r²SCAN predicts that B5 Mg1 O10 Tb1 (P21/c) has a shear modulus μ of 78 GPa and a modulus of elasticity of 202 GPa.
GGA-PBEsol predicts that Mg6AuAl3 (P63mc) has a shear modulus μ of 16 GPa and a modulus of elasticity of 44 GPa.
r²SCAN+rVV10 predicts that Ga1 Li1 O6 Sb1 Tl1 (R3) has a shear modulus μ of 83 GPa and a modulus of elasticity of 212 GPa.
r²SCAN+rVV10 predicts that Ag2 Si1 Te3 (Cc) has a shear modulus μ of 16 GPa and a modulus of elasticity of 41 GPa.
r²SCAN+U gives BaNi7Al4Ti2O18 (P-1) a shear modulus μ of 94 GPa and a modulus of elasticity of 237 GPa.
r²SCAN+U gives Nb3 Ni4 O24 Sb4 Ta1 (P2) a shear modulus μ of 91 GPa and a modulus of elasticity of 237 GPa.
r²SCAN+U gives BeAlTiO3(BO3) (R3) a shear modulus μ of 128 GPa and a modulus of elasticity of 319 GPa.
r²SCAN predicts that Hg1 Lu2 S4 (Fd-3m) has a shear modulus μ of 25 GPa and a modulus of elasticity of 67 GPa.
r²SCAN+rVV10 gives Ge1 Sn1 Te2 (R3m) a shear modulus μ of 24 GPa and a modulus of elasticity of 58 GPa.
r²SCAN predicts that Ni4 Ti1 Zr7 (Imma) has a shear modulus μ of 28 GPa and a modulus of elasticity of 79 GPa.
r²SCAN predicts that Al3 Ir1 Ta2 (P63/mmc) has a shear modulus μ of 119 GPa and a modulus of elasticity of 299 GPa.
r²SCAN+D4 gives Al1 Ga1 Se1 Te1 (P63mc) a shear modulus μ of 16 GPa and a modulus of elasticity of 40 GPa.
r²SCAN+rVV10 gives As1 O3 Y1 (P21/c) a shear modulus μ of 32 GPa and a modulus of elasticity of 85 GPa.
r²SCAN+rVV10 gives S1 Se3 W2 (P63/mmc) a shear modulus μ of 39 GPa and a modulus of elasticity of 93 GPa.
r²SCAN+U predicts that Fe1 Li1 O2 (Pna21) has a shear modulus μ of 41 GPa and a modulus of elasticity of 106 GPa.
GGA-PBEsol gives NaLa2Si2SBr (R3m) a shear modulus μ of 20 GPa and a modulus of elasticity of 52 GPa.
r²SCAN+U gives Na2 O11 Ta4 (R-3c) (spin polarisation off) a shear modulus μ of 58 GPa and a modulus of elasticity of 156 GPa.
GGA-PBEsol gives Ba13 Sn5 Te12 (P-3m1) a shear modulus μ of 18 GPa and a modulus of elasticity of 46 GPa.
r²SCAN gives Fe1 N1 (P63mc) a shear modulus μ of 58 GPa and a modulus of elasticity of 156 GPa.
r²SCAN+rVV10 gives As4 Ge5 P25 (P1) a shear modulus μ of 39 GPa and a modulus of elasticity of 93 GPa.
GGA-PBEsol predicts that Au2 Pa1 Sn1 (Fm-3m) has a shear modulus μ of 18 GPa and a modulus of elasticity of 52 GPa.
r²SCAN gives B1 Hf3 Si3 Ti2 (P63/mcm) a shear modulus μ of 117 GPa and a modulus of elasticity of 283 GPa.
r²SCAN gives Ba1 O8 Re2 (P-3) a shear modulus μ of 6 GPa and a modulus of elasticity of 15 GPa.
r²SCAN gives Ag1 Ba3 Hg1 K1 Sb2 (Pmm2) a shear modulus μ of 17 GPa and a modulus of elasticity of 42 GPa.